First-principles data

Crystal & Symmetry & Case & Theory & Remark & Result \\
\hline
orthorhombic Rh$_2$Te$_2$Y$_5$ & Cmce, no. 64 & - & r²SCAN & the magnetic order is undecided & maximum atomic magnetic moment μ$_{max}$ 0.07 μB; magnetic polarization J 0.05 T; magnitude of the spin polarisation P at the Fermi energy 22 % \\
β-InSe & P6$_3$/mmc, no. 194 & neutral indium vacancy defect, In-rich & DFT-LDA & - & defect formation energy 2.03 eV \\
MnAu4 & I4/m & (301) surface & r²SCAN & - & surface energy γ 1.13 J/m2 \\
Y3AlN2 & P63/mmc & - & r²SCAN & - & calculated density 4.84 g/cm³; ΔE vs. competing phases 121 meV per atom; cohesive energy 5.61 eV/atom; density of states at the Fermi energy 0.34 per eV per atom \\
trigonal Li$_2$N$_2$Zr & P-3m1, no. 164 & - & r2SCAN+rVV10 & - & heat of formation -1.35 eV/atom \\
In7CrAs8S32 & C2 & - & r2SCAN+rVV10 & - & heat of formation -0.30 eV/atom \\
monoclinic GeO$_5$Sn$_3$ & P2$_1$, no. 4 & lithium at an interstitial site & the study of a defect (r2SCAN, against HSE06's band edges) & - & ΔH$_f$ of the defect at E$_F$ = E$_{VBM}$ + E$_g$/2 in its most favorable growth limit 1.32 eV; interstitial formation energy at mid-gap (elemental reference) -0.86 eV \\
orthorhombic N$_2$SnTi$_4$ & Cmcm, no. 63 & - & r²SCAN & - & rigidity modulus 101 GPa; modulus of elasticity in tension 255 GPa \\
cubic ordered ScMg$_{0.5}$Hg$_{0.5}$ & Fm-3m, no. 225 & - & r²SCAN & - & heat of formation -0.27 eV/atom \\
monoclinic Ga$_5$P$_3$Te$_3$ & Pc, no. 7 & - & a search for surface states (r2SCAN) & a narrow gap among heavy atoms, without spin-orbit coupling & theoretical combined extension of occupied and unoccupied surface states into the gap 0.04 eV; theoretical extension of filled surface states into the gap from the valence band edge 0.00 eV; theoretical energy depth to which empty surface states extend into the bandgap 0.04 eV \\
monoclinic CdMg$_2$Te$_3$ & Cc, no. 9 & - & r²SCAN & - & rigidity modulus 14 GPa; modulus of elasticity in tension 37 GPa \\
monoclinic KPb$_4$Se$_5$ & C2/m, no. 12 & - & r2SCAN+rVV10 & - & volume 29.0 Å³ per atom \\
rhombohedral HfLi$_2$O$_6$W & R3, no. 146 & - & r²SCAN & - & volume 10.6 Å³ per atom \\
orthorhombic F$_6$Mn$_2$Sr & Pnma, no. 62 & - & r2SCAN+U+rVV10 & - & calculated density 4.05 g/cm³; ΔE vs. competing phases 12 meV per atom \\
K2Ca2(CO3)3 & R3 & - & r2SCAN+rVV10 & - & rigidity modulus 20 GPa; modulus of elasticity in tension 53 GPa \\
TmAgTe2 & P-421m & (001) surface & r2SCAN+rVV10 & - & surface energy γ 0.52 J/m2 \\